Compound & Symmetry & System & Method & Remark & Result \\
\hline
KYbS2 & - & (11-20) film, about 8 Å thick, with Na for the outermost K & r²SCAN & 4f levels left out & electron affinity 2.42 eV \\
MgB4 & #62 & beryllium at the magnesium position (BeMg), 1 out of 8 & HSE & - & substitution energy 1.62 eV \\
Pt3Sn2 & #62 & (110) surface, film 8.9 angstroms in thickness & N12 & - & work function 4.36 eV \\
PdAuAg & #5 & (100) surface, film 6.9 angstroms in thickness & r²SCAN & - & density of states within about 0.2 eV of the Fermi level 0.382 states/eV per atom \\